Calculated properties

Task: estimate the rev-vdW-DF2 result for α-KrF2 in I4/mmm (at 0.5 GPa) (remark: doubtful).
Answer: m_h* (harmonic average over directions) 3.035 m_0

Q: What does SCAN+rVV10 give for trigonal ZnSn2Sb2 in P3m1?
A: The E_form is 0.1 eV/atom.

Task: estimate the HISS result for monoclinic C7H8N4Te in P21 ((010) plane strained biaxially by -3%).
Answer: conduction-band effective mass 4.05 m_0

Q: What does DFT-r2SCAN give for orthorhombic Zn2HgMgTe4 in Amm2?
A: The conduction-band effective mass is 0.08 m_0.

Q: What does HSE06+D3(BJ) give for monoclinic Hf3SSe3Te2 in Cm (+1.6% equibiaxial strain in (100), other strain components zero)?
A: The calculated minimum direct energy gap is 0.923 eV.

Task: estimate the DFT-PBEsol result for hexagonal Ag3Sr in P63/mmc.
Answer: wavenumber of the lowest-lying optical phonon at the Brillouin zone centre (negative if imaginary) 43.74 cm⁻¹

Q: What does DFT-r2SCAN give for trigonal AlAgS2 in P3m1?
A: The Hill shear modulus is 34.26 GPa, the polycrystalline Young's modulus (Hill) is 90.57 GPa, the elastic stiffness constant C11 is 136.0 GPa, the elastic stiffness constant C12 is 53.97 GPa and the elastic stiffness constant C13 is 50.19 GPa.

Task: estimate the MACE-MPA-0 (machine-learned potential) result for monoclinic GaAl7Ir2Ba2 in P2/m.
Answer: Hill shear modulus 32.89 GPa, polycrystalline Young's modulus (Hill) 84.72 GPa, polycrystalline Poisson's ratio ν (Hill average) 0.288, v_L (polycrystal) 4.361 km/s, polycrystalline transverse sound velocity 2.380 km/s and Θ_D (elastic) 282.6 K

Q: What does DFT-PBEsol give for tetragonal LiBSe2 in I-42d (ε_[001] = -1.5%, uniaxial)?
A: The conduction-band effective mass is 0.39 m_0.

Task: estimate the DFT-r2SCAN result for rhombohedral Ga3Ni4Mg in R-3m.
Answer: E_form -0.4 eV/atom

Q: What does MACE-MPA-0 (machine-learned potential) give for cubic Nb2Sc2O7 in Fd-3m?
A: The volume per atom is 11 Å³ per atom.

Task: estimate the LDA (VWN) result for tetragonal NiCo4RhCu2 in P4/mmm (fixed Ir2RhCo4Ni cell).
Answer: near-Fermi-level density of states (DOS, window half-width ≈ 0.2 eV) 1.556 states/eV per atom, spin polarisation near the Fermi level -72.07 % and highest spin moment of any atom 1.697 μB

Q: What does rev-vdW-DF2 give for monoclinic MoNbSe5 in P21/m?
A: The volume per atom is 22 Å³ per atom.

Task: estimate the HSEsol result for orthorhombic PbTl2BeTe4 in Fmm2.
Answer: calculated E_g 0.0 eV

As measured, Mg3As2O8 (phase not stated) has a formation enthalpy of -3059.8 kJ/mol (single crystal, 298.15 K).
Q: What does WC give for orthorhombic Mg3As2O8 in Cmce (remark: doubtful: it includes the strain energy of another functional's geometry)?
A: The E_form is -2.0 eV/atom.

Task: estimate the DFT-HSE06 result for trigonal Ni2IrRu7 in P3m1 (remark: doubtful: it includes the strain energy of another functional's geometry).
Answer: E_form 0.1 eV/atom

Task: estimate the DFT-PBEsol result for orthorhombic CuPAsN in I212121.
Answer: calculated E_g 0.0 eV

Task: estimate the DFT-PBEsol result for tetragonal AlKSe2 in I4/mcm (remark: without LO-TO splitting).
Answer: maximum zone-center phonon frequency (no LO-TO splitting) 398 cm⁻¹

Task: estimate the DFT-r2SCAN result for tetragonal Mg3FeLu4 in P4/mmm.
Answer: bulk modulus B_0 56 GPa

Q: What does DFT-PBEsol give for monoclinic La2SSe2 in C2/m?
A: The volume per atom is 32 Å³ per atom.

Task: estimate the DFT-HSE06 result for orthorhombic Pt3Ta in Pmmn.
Answer: E_form -0.9 eV/atom

Q: What does HSE06+D3(BJ) give for C20H18F2N2O4 in P-1 (at 1 GPa) (remark: doubtful: the cell isn't fully relaxed)?
A: The volume per atom is 8 Å³ per atom.

Task: estimate the DFT-HSE06 result for La4PSbAs2 in Cmmm (-2.25% biaxial strain in the (001) plane).
Answer: near-Fermi-level density of states (DOS, window half-width ≈ 0.2 eV) 0.047 states/eV per atom

Task: estimate the rev-vdW-DF2 result for cyclododecasulfur (S) (+2.4% equibiaxial strain in (010), other strain components zero).
Answer: E(ε) − E(0) 1.561 meV atom⁻¹ and average in-plane stress (tensile positive) 0.477 GPa